crystal, system, method, remark, "infrared intensity gained (per cell, as that of one line of the same height) [km/mol]"
amorphous SiO2 with 4.1 OH per nm², "gain peak (mostly the O-C stretch of CH3 bonded to O; the higher in wavenumber of 2 such) in the infrared difference spectrum (after less before, reacting groups only, field normal to the surface, 20 cm-1 line width) of the step O-H* + Si(nPr)(OMe)3 → O-Si(OMe)3* + C3H8, 1.5 nm² cell", r2SCAN+rVV10, "not checked against measurements; one small patch, and a learned potential made the glass; the product may have lower forms", 80
clean W(110), "gain peak (mostly the C-O stretch of CO bonded to Mo; the higher in wavenumber of 2 such) in the infrared difference spectrum (after less before, reacting groups only, field normal to the surface, 20 cm-1 line width) of the step Mo(CO)6 → Mo(CO)5* + CO*, in-plane cell area of 1.1 nm²", r2SCAN+rVV10, not checked against measurements; the product may have lower forms, 630
clean Au(111), "gain peak (mostly the antisymmetric deformation of CH3 bonded to N) in the infrared difference spectrum (after less before, reacting groups only, field normal to the surface, 20 cm-1 line width) of the step SiMe3(NMe2) → SiMe3* + NMe2*, in-plane cell area of 1.2 nm²", r2SCAN+rVV10, not checked against measurements; the real surface's full reconstruction is left out; the product may have lower forms, 2.5
pristine Si(001)(2×1), "gain peak (mostly the Ge-H stretch of GeH3 bonded to Si; the lower in wavenumber of 2 such) in the infrared difference spectrum (after less before, reacting groups only, field normal to the surface, 20 cm-1 line width) of the step GeH4(g) → GeH3* + H* (at the two atoms of one dimer (bare Si and bare Sn)), in-plane cell area of 2.4 nm²", r2SCAN+rVV10, not checked against measurements; the product may have lower forms, 7.3
Ge(100)-(2×1) surface made up of H–Ge–Ge–SH dimers with all SH groups on one side of the row, "gain peak (mostly the symmetric C-H stretch of CH3 bonded to Si) in the infrared difference spectrum (after less before, reacting groups only, field normal to the surface, 20 cm-1 line width) of the step S-H* + SiMe3(NMe2) → S-SiMe3* + HNMe2, in-plane cell area of 1.3 nm²", r2SCAN+rVV10, not checked against measurements; the product may have lower forms, 4.4
H-covered In0.5Ga0.5P(001)-2×2, "gain peak (mostly the symmetric P-H stretch of PH2 bonded to P) in the infrared difference spectrum (after less before, reacting groups only, field normal to the surface, 20 cm-1 line width) of the step PH3(g) + H* → PH2* + H2(g) (at a surface P atom; with one H on each dimer), 1.3 nm² cell", r2SCAN+rVV10, not checked against measurements; the product may have lower forms, 8.4
bare α-Al2O3(0001), "gain peak (mostly the antisymmetric deformation of CH3 bonded to Si; the 3rd highest in wavenumber of 3 such) in the infrared difference spectrum (after less before, reacting groups only, field normal to the surface, 20 cm-1 line width) of the step SiMe3Cl → SiMe3* + Cl*, 1.4 nm² cell", r2SCAN+rVV10, "not checked against measurements; other bonds also changed, which the equation doesn't show; the product may have lower forms", 3.3
"Si₀.₅Ge₀.₅(100), with OH on each dimer's Si and H on its Ge, on alternate sides of the row", "gain peak (mostly the O-H stretch of OH bonded to Si) in the infrared difference spectrum (after less before, reacting groups only, field normal to the surface, 20 cm-1 line width) of the step O-H* + Hf(NMe2)4 → O-Hf(NMe2)3* + HNMe2, in-plane cell area of 1.2 nm²", r2SCAN+rVV10, not checked against measurements; one random arrangement of the alloy; the product may have lower forms, 5.4
β-Si₃N₄(0001) surface terminated with 6.0 NH₂ and 6.0 NH per nm², "gain peak (mostly the N-H stretch of hydrogen-bonded NH2 bonded to Si) in the infrared difference spectrum (after less before, reacting groups only, field normal to the surface, 20 cm-1 line width) of the step N-HfCl2(NH2)* + NH3 → N-HfCl(NH2)2* + HCl (earlier: HfCl4 binds at N-H and loses Cl as HCl, then NH3 replaces the grafted group's Cl with NH2, releasing HCl), in-plane cell area of 1.5 nm²", r2SCAN+rVV10, not checked against measurements; the product may have lower forms, 28
clean Mo(110), "gain peak (mostly the antisymmetric deformation of CH3 bonded to C; the lower in wavenumber of 2 such) in the infrared difference spectrum (after less before, reacting groups only, field normal to the surface, 20 cm-1 line width) of the step SiH3(NiPr2) → SiH3* + NiPr2*, in-plane cell area of 1.1 nm²", r2SCAN+rVV10, not checked against measurements; the product may have lower forms, 2.2
hydroxylated hexagonal La₂O₃(0001) with 10.0 × 10¹⁴ OH per cm², "gain peak (mostly the O-H stretch of OH bonded to three La) in the infrared difference spectrum (after less before, reacting groups only, field normal to the surface, 20 cm-1 line width) of the step O-H* + MoO2Cl2 → O-MoO2Cl* + HCl, in-plane cell area of 1.2 nm²", r2SCAN+rVV10, not checked against measurements; one of several forms of this termination; the product may have lower forms, 8.3
amorphous InGaZnO4 with 6.9 OH per nm², "gain peak (mostly the Si-H stretch of SiH3 bonded to O; the highest in wavenumber of 3 such) in the infrared difference spectrum (after less before, reacting groups only, field normal to the surface, 20 cm-1 line width) of the step O-H* + SiH3(NiPr2) → O-SiH3* + HNiPr2, 1.2 nm² cell", r2SCAN+rVV10, "not checked against measurements; one small patch, and a learned potential made the glass; the product may have lower forms", 35
"Y₂O₃(111) (bixbyite, hydroxylated, 3.1 bridging OH/nm²)", "gain peak (mostly the antisymmetric C-H stretch of CH3 bonded to Si; the higher in wavenumber of 2 such) in the infrared difference spectrum (after less before, reacting groups only, field normal to the surface, 20 cm-1 line width) of the step O-H* + SiMe3(NMe2) → O-SiMe3* + HNMe2, in-plane cell area of 1.9 nm²", r2SCAN+rVV10, not checked against measurements; the product may have lower forms, 16
bare Rh(111), "gain peak (mostly the O-H stretch of OH bonded to three Rh) in the infrared difference spectrum (after less before, reacting groups only, field normal to the surface, 20 cm-1 line width) of the step H2O → OH* + H* (H2O dissociates at a bond to H), 1.0 nm² cell", r2SCAN+rVV10, not checked against measurements; the product may have lower forms, 49